{"formula": "a shorted capacitor of polar (Pca21) Hf0.5Zr0.5O2 (001) between N-ended TiN(111) electrodes", "case": "8 cation planes thick, ordered alloy, rock-salt TiN strained to fit the film, abrupt single-domain model, polarization counted from cubic fluorite, with 1 O removed for each outermost cation at its top interface, polarized toward the top interface", "xc": "PBEsol on r2SCAN+rVV10 geometries", "remark": "not checked against measurements; an electrode reconstructed; an electrode reconstructed in the reference capacitor; includes any change in the interface's reconstruction", "energy relative to the stoichiometric interface (O2 reference at 0 K, uncorrected) [eV per O removed]": 2.45}
{"formula": "reaction Ru(C2H5)Cp(CO)2* → Ru(C2H4)Cp(CO)2* + H* on Ru(10-15)", "xc": "harmonic transition-state theory on r2SCAN+rVV10//rev-vdW-DF2", "remark": "the same calculation in rev-vdW-DF2 missed its lab check on barriers; an adsorbate's ring lies on the surface, and has nearly left its metal", "log10(k_rev/s⁻¹) at 300 °C, per site at unit coverages": -14.5}
{"formula": "wurtzite GaN co-doped with Sr (8.33% of cation sites) and Sn (8.33% of cation sites)", "case": "unstressed, disorder represented by a single Ga40Sr4Sn4N48 quasirandom cell", "xc": "HSE", "remark": "this method missed its lab check", "computed bandgap (counting any defect levels) [eV]": 2.13}
{"formula": "alpha-Al2O3", "sg": "R-3c, #167", "case": "C_O–Ga_Al center, charge +3, spin 1/2, about C1 symmetry, nucleus: O with 1 C at 1.42 Å and 3 Al at 1.95 to 2.08 Å, 1.42 Å from the atom with the most spin", "xc": "HSE", "a_iso(¹⁷O) [MHz]": -9.49, "¹⁷O dipolar hyperfine coupling T (A∥ = a_iso + 2T) [MHz]": -14.0, "e²qQ/h for ¹⁷O [MHz]": -7.78, "EFG asymmetry (V_xx − V_yy)/V_zz": 0.22, "N↑ − N↓ in the atom's Voronoi cell [electrons]": 0.073, "PAW-sphere s spin population of the atom [electrons]": 0.001}
{"formula": "protonolysis reaction Co(CH2CHCH2)(CO)3 + HN(CH3)2 → Co(N(CH3)2)(CO)3 + CH3CHCH2 in the gas phase", "xc": "transition-state theory with Eckart tunneling on PW6B95-D3(BJ)//ωB97X-D3(BJ)", "remark": "the same calculation in ωB97M-V missed its lab check on rates; needs a change of spin, so may be far slower", "log10 k (k in cm³ molecule⁻¹ s⁻¹, 100 °C, triplet path, high-pressure limit)": -30.0, "log10 k (k in cm³ molecule⁻¹ s⁻¹, 200 °C, triplet path, high-pressure limit)": -26.6, "log10 k (k in cm³ molecule⁻¹ s⁻¹, 300 °C, triplet path, high-pressure limit)": -24.2, "log10 k (k in cm³ molecule⁻¹ s⁻¹, 400 °C, triplet path, high-pressure limit)": -22.4}
{"formula": "α-cristobalite SiO2(101) with 2.4 OSiMe3 and 2.4 OH per nm²", "case": "recoil ejection of Si(CH3)3 from the surface, outward momentum normal to the surface imparted to the entire Si(CH3)3 moiety, attached via 1 Si–O bond with its Si lying 2.25 Å beneath the topmost atom, 1.63 nm² simulation cell, 0 K", "xc": "r²SCAN", "remark": "not checked against measurements", "energy to remove a neutral Si(CH3)3 fragment to infinity without any relaxation [eV]": 5.97}
{"formula": "hydroxylated rutile SnO2(110), with 4.7 terminal OH and 4.7 bridging OH per nm²", "case": "reaction O-Sn(NMe2)3* + O → O-SnO(NMe2)2* + NMe2 (ligand's substitution by a radical; following O-H* + Sn(NMe2)4 → O-Sn(NMe2)3* + HNMe2; the grafted Sn is bonded to one O and one OH of the surface), 1.29 nm² cell", "xc": "r2SCAN+rVV10", "remark": "sensitive to the slab's thickness; the starting surface has a lower form", "ΔZPE of reaction (separated reactants → separated products) [eV]": -0.09}
{"formula": "bare Ge(100) p(2×2) surface with tilted dimers", "case": "Si atom (bonded to 3 Cl and Si) of intact adsorbed Si2Cl6, coverage 0.78 × 10¹⁴ cm⁻²", "xc": "r2SCAN ΔSCF on r2SCAN+rVV10 geometries", "remark": "not checked against measurements; at best metastable, as a reacted form is lower", "Si 2p3/2 core-electron binding energy shift (ΔCEBE) relative to Si bound to 3 Cl and Si in an isolated Si2Cl6 molecule [eV]": -2.48, "initial-state Si 2p3/2 binding energy shift with respect to Si bound to 3 Cl and another Si in gaseous Si2Cl6 [eV]": -0.75, "final-state contribution to the Si 2p3/2 core-level shift relative to Si bonded to 3 Cl and Si in gas-phase Si2Cl6 [eV]": -1.73}
{"formula": "post-reaction complex of the ligand exchange Nb(CH3)2Cl3 + Al(CH3)3 → Nb(CH3)3Cl2 + Al(CH3)2Cl in the gas phase", "case": "spin singlet", "xc": "ωB97M-V//ωB97X-D3(BJ)", "remark": "not checked against measurements", "H − H(separated reactants) at 298 K [kJ mol⁻¹]": -86.3}
{"formula": "dimerized Si0.5Ge0.5(100)-(2×1) with all dimer atoms singly capped by hydrogen", "case": "etch step (*Ge)(*Si)(*SiH)GeH + HF(g) → (*Ge)(*SiH)GeHF + *SiH (HF breaking the Ge-Si back bond), initial Ge coordination: H 1.54, Si 2.40, Si 2.46, Ge 2.44 Å, 2.40 Å bond broken, cell area 1.22 nm²", "xc": "rev-vdW-DF2//r2SCAN+rVV10", "remark": "r2SCAN+rVV10 missed its lab check on barriers; one random arrangement of the alloy", "barrier height ΔE‡ above the adsorbed pre-reaction complex [eV]": 1.73, "transition-state energy minus the sum of the isolated reactant energies [eV]": 1.53, "E_a (reverse) [eV]": 1.29, "overall E_a (max. rise from any state to a later state) [eV]": 1.73}
{"formula": "F⁻-induced Ge–Si bond scission in the SiGe model cluster GeH2(SiH3)-SiH3 in water", "case": "direct reaction in 1 M etchant without forming an adduct, 4 extra explicit solvent waters", "xc": "r2SCAN-D4/SMD//B3LYP-D4", "remark": "this method missed its lab check; the change with temperature is unreliable; ωB97M-V's barriers for Ge and SiGe are far above those from measured etch rates", "log10 k (Eyring, per bond, k in s⁻¹, 80 °C, 1 M etchant)": -14.0}
{"formula": "baddeleyite-type HfO2", "case": "Al_Hf–Cu_i center, charge +3, spin 1/2, about C1 symmetry, nucleus: O with 1 Al at 2.03 Å, 3 Hf at 2.22 to 2.70 Å and 1 Cu at 2.36 Å, 2.47 Å from the atom with the most spin", "xc": "HSE", "smallest-magnitude principal value of the ¹⁷O hyperfine tensor [MHz]": -2.04, "¹⁷O principal hyperfine coupling constant (middle by magnitude) [MHz]": -2.15, "principal component of A(¹⁷O) with the largest absolute value [MHz]": -52.4, "core-polarization contribution to the ¹⁷O isotropic hyperfine coupling constant [MHz]": 14.2}
{"formula": "am-Ga2O3", "case": "O atom (of a hydroxyl; neighbours Ga at 1.91 Å (which has 4 O), Ga at 2.05 Å (6 O), Ga at 2.30 Å (6 O); H at 0.976 Å; 0.98 Å from the defect) at interstitial H (charge +1; as a hydroxyl; nearest metals Ga at 2.3 Å, Ga at 2.4 Å, Ga at 2.7 Å, Ga at 2.7 Å and Ga at 3.0 Å), 1 eV smearing, energy calibration from the experimental ZnO peak position", "xc": "r2SCAN with a full core hole", "remark": "such values missed their lab check; a learned potential made the glass", "O K-edge onset energy (σ = 0.25 Mb) [eV]": 534.49, "E_centroid (O K-edge XAS, 528–548 eV) [eV]": 539.71, "O K-edge NEXAFS peak position (1st of 2) [eV]": 536.3, "energy position of oxygen K-edge XANES peak 2 of 2 [eV]": 540.9}
{"formula": "reaction SiH3Cl* → SiH3* + Cl* on Si-terminated Mo3Si(110) precovered with 3.0 CO per nm²", "case": "1.35 nm² of surface per periodic cell", "xc": "harmonic transition-state theory on RPBE//rev-vdW-DF2", "log10(k_f/s⁻¹) at 200 °C": 9.3, "log10(k_f/s⁻¹) at 300 °C": 9.9, "log10(k_f/s⁻¹) at 400 °C": 10.3, "log10(k_rev/s⁻¹) at 300 °C, per site at unit coverages": 10.4, "log10 of the reactive uptake coefficient at 300 °C, excluding site blocking by the layer": -0.6}
{"formula": "SiH4/PtSi(011) (b < a < c setting, Si-terminated) with 15.8 Si/nm² preadsorbed", "case": "1.58 nm² of surface per periodic cell", "xc": "optB88-vdW//rev-vdW-DF2", "remark": "the same calculation in rev-vdW-DF2 missed its lab check on clean surfaces; the search may have missed a lower arrangement of the layer", "adsorption energy (negative values indicate binding) [eV]": -0.31, "coverage-induced change in adsorption energy from the clean surface (positive if weaker) [eV]": -0.04}
{"formula": "clean Al(111)", "case": "ordered monolayer of the phosphonic acid C10H6F17O3P (R-PO(OH)2 → RPO3H* + ½ H2, R = 1H,1H,2H,2H-perfluorodecyl), 2.9 molecules/nm², 1 per cell", "xc": "r2SCAN+rVV10 on rev-vdW-DF2 geometries", "remark": "this kind of calculation missed its lab check; such changes were mostly too negative; a thicker slab binds a little more weakly", "change in work function after coating (Δφ) [eV]": -0.16}
{"formula": "In solute atom at the [001] symmetric tilt Σ5 (310) grain boundary in face-centred cubic Ir", "case": "one impurity atom per 0.94 nm²", "xc": "GGA-PBEsol", "remark": "the same calculation in r2SCAN missed its lab check", "solute segregation energy to the lowest-energy site from a substitutional site in bulk Ir (negative if bound) [eV]": -1.24}
{"formula": "fluorinated bixbyite Y2O3(111), with 3.1 F per nm²", "case": "ligand transfer F* + Si(CH3)4 → CH3* + SiF(CH3)3, which hands CH3 to a top Y atom (originally bonded to 3 O and 3 F), 1.94 nm² cell", "xc": "rev-vdW-DF2//r2SCAN+rVV10", "remark": "r2SCAN+rVV10 missed its lab check on barriers; the reagent may bind far more strongly at the surface's O", "barrier height measured from the adsorbed state [eV]": 2.88, "highest overall barrier between any state and a later state, with the desorption step counted [eV]": 2.88}
{"formula": "a-In–Ga–Zn–O with cation ratio In:Ga:Zn = 3:2:1", "case": "O atom (bonded to 2 In and 1 Ga; to 3 In and 1 Ga without the defect; 3.79 Å from the defect) at interstitial H (charge -1; as a hydroxyl; nearest metals In at 2.5 Å, In at 2.6 Å, Ga at 2.6 Å, In at 2.6 Å and In at 2.8 Å)", "xc": "HSE06 on r2SCAN geometries", "remark": "such values missed their lab check; a learned potential made the glass; it may ionize in a larger cell; metals trap two of the electrons, and in HSE06 such forms are almost never as stable as charge +1", "¹⁷O NMR quadrupolar coupling parameter C_Q [MHz]": 5.82}
{"formula": "TiSi2O6 in non-crystalline form", "case": "reaction Ti-O + NH3 → Ti-NH2 + H-O of one molecule with one Ti-O bond, at one 1.79 Å bond picked as typical, with the attacked Ti bonded to 4 O, and the leaving O to 1 Si and 1 Ti at an angle of 129° to the bond, at the transition state", "xc": "r2SCAN+rVV10", "remark": "a learned potential made the glass; the attacked bond doesn't fully break", "Bader charge on the attacked Ti atom [e]": 2.29, "Bader charge of the leaving oxygen [e]": -1.48, "net atomic charge of the molecule's N from Bader analysis [e]": -1.35, "Bader charge on the transferred H atom [e]": 0.64}
{"formula": "HCOO(ad) on a Rh(211) slab preloaded with 1.7 C5H4Et groups per nm²", "case": "1.78 nm² of surface per periodic cell", "xc": "r2SCAN+rVV10//rev-vdW-DF2", "remark": "the same calculation in rev-vdW-DF2 missed its lab check on clean surfaces; the slab's lower magnetic state isn't used", "E_form (ref. H2O(g), CH4(g), H2(g)) [eV]": 0.65}
{"formula": "amorphous Ga-Zn oxide (Ga:Zn = 1:2)", "case": "O atom (bonded to 4 Zn; 3.06 Å from the defect) at interstitial H (charge -1; as H on metal; nearest metals Zn at 1.6 Å, Zn at 1.7 Å, Zn at 2.9 Å, Zn at 3.1 Å and Ga at 3.2 Å)", "xc": "LAK on r2SCAN geometries", "remark": "such values missed their lab check; a learned potential made the glass; usually not the lowest form at this charge; the sign means little, as η is near 1", "¹⁷O NMR quadrupolar coupling parameter C_Q [MHz]": 2.51}
{"formula": "RuSi", "sg": "Pm-3m, #221", "case": "Mn dissolved, chemical potentials bounded by the elemental phases or spontaneous vacancy formation, competing compounds not considered", "xc": "RPBE on r2SCAN geometries", "remark": "the same calculation in r2SCAN missed its lab check; may not be converged with the cell's size; this route is in doubt", "Ru-rich equilibrium activation enthalpy of diffusion via V_Si, with its most stable site as the zero of energy [eV]": 3.15, "Q (V_Si mechanism, equilibrium, Si-rich, from the most stable site) [eV]": 4.56}
{"formula": "NiAl deposition by thermal ALD with successive exposures of aluminum-terminated NiAl(100) to Ni[MeC(NMe)2]2, Al(CH3)2Cl and H2", "case": "doses: 10 Pa for 2 s then 100 Pa for 10 s then 100 Pa for 10 s, with 5 s purges, Me-amd: N,N'-dimethylacetamidinate", "xc": "a mean-field microkinetic model on RPBE//rev-vdW-DF2 (worse than guessing on published processes)", "remark": "this model missed its lab check; growth from the precursor alone may be false; the precursor already loosens a ligand as it lands; the model has no sink for the precursor's carbon, so any that stays limits growth; no growth of NiAl, with solid C favoured; that may be false, as this functional puts deposition too far uphill; not yet steady; a gap in growth may be false, as a full layer can jam in the model", "net Al growth per cycle at 200 °C [atoms/nm²]": 0.059, "net Ni growth per cycle at 200 °C [atoms/nm²]": 0.053}